DFT results

| formula | case | theory | remark | lower limit of log_10[R_uptake(Co(0001))/R_uptake(SiOCH)] at 150 °C | upper estimate of log10 of the uptake rate on Co(0001) relative to SiOCH at 150 °C |
|---|---|---|---|---|---|
| bare Co(0001) vs. methylated amorphous SiO₂ standing in for SiOCH, σ(Si-CH₃) = 2.8 nm⁻², σ(OH) = 1.4 nm⁻² | initial uptake of bis(ethylcyclopentadienyl)ruthenium after the inhibitor acetylacetone (enol) (100 Pa; a full layer wherever it stays), P_prec = 10 Pa | transition-state theory on r²SCAN+rVV10 (no better than guessing on published processes) | this method missed its lab check on sticking probabilities; first steps on ideal surfaces, not a film's selectivity; one patch of a glass that a learned potential made; the limits are for a further step that takes 1 s or no time; the slab may have a lower form; this approach missed its lab check on selectivity; uptake on Co(0001) may be too high; uptake on SiOCH may be too high | -8.8 | -4.8 |